Calculated properties

Task: estimate the HISS result for an O vacancy next to 2 substitutional N on 2 neighboring O sites, near the interface of amorphous HfO2 on amorphous In2O3 (2.0 Å into the a-HfO2 from interface 1) (remark: one site in one model; shallow levels aren't counted; the defect moves or rebonds away from this site; a nearby site is lower; a lower state of another sort isn't counted; includes a wider rearrangement of the stack; a more oxidized form may be more stable).
Answer: stable charge with the Fermi level at the VBM of amorphous In2O3 6 e